Simulation summary

DFT-r2SCAN gives the hafnium nickel telluride Hf6NiTe2 (P-62m, hexagonal) a N(EF) including spin-orbit coupling of 0.46 per eV per atom. DFT-HSE06 gives BaLa3Cr3TiO12 (Pmmm, orthorhombic) a largest unsigned sphere-projected magnetic moment among chromium sites of 2.37 Bohr magnetons. DFT-r2SCAN predicts that the silver gallium chromium sulfide AgGaCr4S8 (F-43m, cubic) has a me* (DOS) of 0.46 m0, a CB effective density of states at 300 K of 7.9e+18 cm⁻³, an energy of the next same-spin conduction band above the lowest conduction band of 0.50 eV, an effective mass of a hole (m*h) of 3.1 m0, a hole DOS mass mdh of 7.2 m0 and an effective density of states for holes at T = 300 K of 4.9e+20 cm⁻³. DFT-r2SCAN gives Sc5MgAg6 intermetallic (Immm, orthorhombic) a width of the hyperbolic region of 0.00 eV and an average interband dielectric loss factor ε″ over the 800–2500 nm band of 19. DFT-r2SCAN gives CaYPd2 (P4/mmm) an average Bader volume of Ca of 14.1 Å3, an average Bader volume of Y of 15.1 Å3 and an average Bader volume of Pd of 28.8 Å3. r2SCAN+rVV10 gives C20H10N4O2 (P-1, triclinic) a H–N nearest-neighbor distance of 1.03 Å, a C–H nearest-neighbor distance of 1.08 Å, a C–N nearest-neighbor distance of 1.16 Å, a C–O nearest-neighbor distance of 1.24 Å and a dNN(C–C) of 1.38 Å. DFT-r2SCAN predicts that the titanium niobium vanadium boride Ti2NbV2B6 (Cmmm, orthorhombic) has an avg. Bader charge (Ti) of 1.43 e, an avg. Bader charge (Nb) of 1.46 e, an avg. Bader charge (V) of 0.96 e and an avg. Bader charge (B) of -1.04 e. DFT-r2SCAN predicts that the potassium copper selenide KCuSe (P63/mmc, hexagonal) has a me* (DOS) of 0.16 m0, a CB effective density of states at 300 K of 1.6e+18 cm⁻³, a CB1–CB2 separation of 0.82 eV, an effective mass of a hole (m*h) of 0.50 m0, a hole DOS mass mdh of 1.5 m0 and an effective density of states for holes at T = 300 K of 4.4e+19 cm⁻³. r2SCAN+rVV10 gives PdSbTe (P21/c, monoclinic) a reflectivity (450 nm) of 56 %, a reflectivity (550 nm) of 57 %, a reflectivity (633 nm) of 54 % and a reflectivity (650 nm) of 54 %. DFT-HSE06 gives the actinium mercury fluoride AcHg2F8 (I422, tetragonal) a calculated band gap in one spin channel of 4.90 eV. DFT-r2SCAN predicts that the cobalt aluminum germanide CoAl6Ge2 (P-62m, hexagonal) has a per-atom electron population of the occupied Ge(4p) states of 3.1 and a centroid of the occupied Ge 4p PDOS (EF = 0) of -3.80 eV. DFT-r2SCAN predicts that Fe3Rh intermetallic (P4/mmm, tetragonal) has a volume-normalized absorption cross section of a small nanosphere in water (400–700 nm) of 13 μm²/μm³ and a volume-normalized absorption cross section of a small nanosphere in water (700–1350 nm) of 5.0 μm²/μm³. DFT-r2SCAN predicts that Ti4Co5Ga intermetallic (P4/mmm, tetragonal) has an imaginary part of the interband dielectric function at 0.5 eV of 47, an imaginary part of the interband dielectric function at 0.75 eV of 24, an imaginary part of the interband dielectric function at 1 eV of 12, an imaginary part of the interband dielectric function at 1.25 eV of 12, an imaginary part of the interband dielectric function at 1.5 eV of 16 and an imaginary part of the interband dielectric function at 2 eV of 21. DFT-HSE06 predicts that Ca2MnSbO6 (P-1, triclinic) has a largest unsigned sphere-projected magnetic moment among manganese sites of 3.35 Bohr magnetons. DFT-r2SCAN predicts that Ag5Zn (Cm) has an imaginary part of the interband dielectric function at 3 eV of 1.5 and an imaginary part of the interband dielectric function at 5 eV of 3.8. DFT-HSE06 predicts that NbCrMnGa intermetallic (F-43m, cubic) has a calculated band gap of 0.57 eV.